Q: What does r2SCAN+rVV10 give for Cs adatom on free-standing 1H-MoS₂ monolayer with a θ = 21.8° 5-7 tilt GB featuring S-S bonds (at the relaxed adatom position)?
A: The Bader charge of Cs is 0.91 e and the distance of closest approach between Cs and S atoms is 3.41 Å.